Simulation summary

* β-phase Si$_{3}$N$_{4}$ (0001) surface functionalized with NH$_{2}$ at 6.0 groups/nm² and NH at 6.0 groups/nm², etch step (*N)2(*NH)Ti(NH2) + HF(g) + H2O(g) → (*N)2(*NH)TiF + H2O(g) + NH3(g) (HF replacing NH2, with H2O as the proton's relay; Ti in place of the reacting Si atom), 1.50 nm² cell: r²SCAN+rVV10 length of the new titanium–fluorine bond in the reaction product 1.82 Å
* InGaZnO$_{4}$ (amorphous, low density, 5.24 g/cm³), O atom (bonded to 2 In and 1 Ga at 1.82 to 2.23 Å), defect-free, quenched sample 3: HSE06 on r²SCAN geometries (remark: such values missed their lab check; a learned potential made the glass; the sign means little, as η is near 1) NQCC C_Q for ¹⁷O 4.86 MHz
* Cu(111) with adsorbed CFCOH: detailed balance with unit sticking on r²SCAN+rVV10//rev-vdW-DF2 (remark: the same calculation in rev-vdW-DF2 missed its lab check on binding energies) base-10 logarithm of the desorption rate constant in s⁻¹ at 200 °C -15.4, base-10 logarithm of the desorption rate constant in s⁻¹ at 300 °C -9.6, base-10 logarithm of the desorption rate constant in s⁻¹ at 400 °C -5.5
* the gas-phase ion-pair formation e⁻ + BCl2(NSi2H6) → BCl(NSi2H6)⁺ + Cl⁻ + e⁻: CCSD(T)//ωB97X-D3(BJ) (remark: not checked against measurements) thermochemical threshold at 0 K 7.78 eV